First-principles data

At the r2SCAN meta-GGA level, the Σ83 (735)[11-2] symmetric tilt grain boundary in bcc W shows a radius of the largest interstitial hole, to the nearest nucleus of 2.26 Å.
At the r2SCAN with HSE06 band edges level, an Au_Al center in CuAu-ordered AlGaAs2 [#115] (an ordered alloy, with the pure elements as reservoirs) (remark: not checked against measurements) shows a formation energy with Fermi level in mid gap of 2.62 eV and a most stable charge with Fermi level in mid gap of -1 e.
According to r2SCAN meta-GGA, cubic (zinc blende) AlN with 12.5 cation% substitutional Be and compensating N vacancies (4.17% of N sites) (stress-free, one quasi-random Al42Be6N46 cell) (remark: not checked against measurements) has a lattice constant a of 4.347 Å.
According to r2SCAN+rVV10, Sc-doped wurtzite GaN with Sc on 16.7% of cation sites ((0001) film at +3% biaxial strain, one quasi-random Ga40Sc8N48 cell) has a mean Bader charge of Ga of 1.64 e, a mean Bader charge of Sc of 1.92 e and a mean Bader charge of N of -1.69 e.
At the r2SCAN meta-GGA level, a Zn atom (bonded to 4 O and 1 H; to 4 O without the defect; 1.77 Å from the defect) at interstitial H (charge -1; as H on metal; nearest metals Zn at 1.6 Å, Zn at 1.8 Å, In at 2.7 Å, In at 2.7 Å and Zn at 3.2 Å) in amorphous InGaZnO4 (remark: such values missed their lab check; a learned potential made the glass; usually not the lowest form at this charge; includes a lasting rearrangement of the glass) shows a quadrupole coupling C_Q of ⁶⁷Zn of -13.0 MHz and a field-gradient asymmetry η of 0.30.
At the r2SCAN+rVV10 level, tetragonal (P42/nmc) Hf0.5Zr0.5O2 with Mg on 6.25% of the cation sites and compensating vacancies on 3.12% of the O sites (clamped to the polar phase's (001) plane at -2% biaxial strain, in its own lowest orientation, one quasi-random Hf15Zr15Mg2O62 cell) (remark: the tetragonal cell is distorted, and is tetragonal only on average) shows a mean Bader charge of Mg of 1.77 e, a mean Bader charge of Hf of 2.72 e, a mean Bader charge of Zr of 2.69 e and a mean Bader charge of O of -1.37 e.
At the r2SCAN on HSE06 geometries level, V_N–P_N in wurtzite GaN [#186] (charge 0, spin 1/2, about Cs symmetry, nucleus: Ga with 4 N at 1.94 to 1.96 Å, 5.57 Å from the atom with the most spin, mean of 2 alike) (remark: the isotropic part lacks core polarization; in a test radical the isotropic part was over 25% off the all-electron value) shows an isotropic ⁶⁹Ga hyperfine coupling a of 42.0 MHz and an axial ⁶⁹Ga hyperfine coupling b (A∥ = a + 2b) of 1.83 MHz.
According to ωB97M-V/C-PCM//B3LYP-D4, neutral hydrolysis of the Si–O bond in the Zr silicate model cluster Si(OH)3-OZr(OH)3 in water (3 further explicit waters, in pure water, associative path) (remark: this method missed its lab check; includes the metal's uptake of water; the metal may hold too few waters; forms with a further bridge, which can be much lower, were left out) has a Gibbs energy of the reactant complex relative to the separated reactants (25 °C) of -67.4 kJ/mol, a Gibbs energy of the first transition state relative to the separated reactants (Si-O forms and H transfer, 25 °C) of 21.9 kJ/mol, a Gibbs energy of the intermediate relative to the separated reactants (adduct, 25 °C) of -10.7 kJ/mol, a Gibbs energy of the second transition state relative to the separated reactants (Si-O breaks, 25 °C) of 4.4 kJ/mol and a Gibbs energy of the product complex relative to the separated reactants (25 °C) of -34.7 kJ/mol.
At the r2SCAN meta-GGA level, a Ga atom (bonded to 4 O; 2.95 Å from the defect) at interstitial H (charge +1; as a hydroxyl; nearest metals In at 2.7 Å, In at 2.8 Å, In at 2.8 Å, Ga at 3.0 Å and In at 3.2 Å) in amorphous In-Ga oxide (In:Ga = 3:1) (remark: not checked against measurements; a learned potential made the glass; includes a lasting rearrangement of the glass; without the cell's charged background, about 0.2 eV higher per unit of positive charge; with the core hole its sign may differ) shows an initial-state Ga 1s binding-energy shift (relative to its element's mean in the defect-free film) of -0.23 eV and an initial-state Ga 1s binding-energy shift (relative to the same atom without the defect) of 0.04 eV.
At the r2SCAN on r2SCAN+rVV10 geometries level, a C atom (in C2H6In; bonded to 3 H and In; one of 2 alike) of reacted InMe3 (split into C2H6In (on Ge and O) and CH3 (on Si)) on dimerized (100) face of Si0.5Ge0.5, each dimer carrying OH on its silicon atom and H on its germanium atom, with the OH groups zigzagging from side to side along the row (coverage 0.82 per nm²) (remark: one random arrangement of the alloy; other products may be lower) shows a Bader charge of C (ground state) of -0.36 e, a Bader charge of C (with the core hole, counting its charge) of -1.19 e, an adsorbate's gain of Bader electrons with the core hole (which overstates the charge transfer) of 0.31 and a range of the initial-state C 1s shifts over the like atoms (highest less lowest) of 0.11 eV.
According to transition-state theory on r2SCAN+rVV10, the reaction O-H* + Ru(tmm)(CO)3 → O-Ru(CO)3(tmm·H)* (Ru(tmm)(CO)3 = tricarbonyl(trimethylenemethane)ruthenium) on disordered RuO2 on Ru(0001) with an OH density of 3.8 nm⁻² (ruthenium native-oxide model) (1.57 nm² cell, gas at 10 Pa) (remark: this method missed its lab check on sticking probabilities; a lower path may exist; includes a change of the surface's moments; one patch of a glass that a learned potential made; the adsorbed molecule has a nearly broken bond) has a Arrhenius activation energy of the reaction from the adsorbed state (250 °C) of 1.02 eV, a log10 of the prefactor of the reaction from the adsorbed state in s⁻¹ (250 °C) of 14.5, a log10 of the rate constant of the reaction from the adsorbed state in s⁻¹ (250 °C) of 4.7 and a log10 of the forward rate per site in s⁻¹, ignoring the reverse reaction (250 °C) of -0.6.
At the PBEsol ΔSCF on HSE06 geometries level, a Hf atom (bonded to 6 O at 1.94 to 2.20 Å; 2.8 Å from the defect's centre; 3.1 Å into the amorphous HfO2 from the SiO2/HfO2 interface nearest the channel's lower face) at interstitial H (charge +1; 1.0 Å into the amorphous HfO2 from the SiO2/HfO2 interface nearest the channel's lower face) in a stack of (110) silicon with HfO2 over an interlayer of SiO2 (remark: atoms' shifts narrowly missed their lab check; one small model of the interface; a final state kept from drawing electrons into an empty level; the frozen core made Hf's shifts 21% too large in test molecules) shows a core-level Hf 4f binding-energy shift (relative to the mean line inside the amorphous HfO2 without the defect) of 0.53 eV, an initial-state part of the Hf 4f shift (relative to the mean line inside the amorphous HfO2 without the defect) of 0.50 eV and a final-state (screening) part of the Hf 4f shift (relative to the mean line inside the amorphous HfO2 without the defect) of 0.03 eV.